First-principles data

crystal	system	method	remark	mean ICOHP of the intact back bonds to Ge before the modification (surface Ge bonded to 1 F of the added atoms) [eV]	mean ICOHP of the intact back bonds to Ge after the modification (surface Ge bonded to 1 F of the added atoms) [eV]
initially clean Ge(100)-p(2×2) with buckled dimers after adsorption of 1.6 HF molecules per nm²	A = 1.28 nm² per surface cell	r2SCAN+rVV10	from a provisional projection	-4.59	-5.09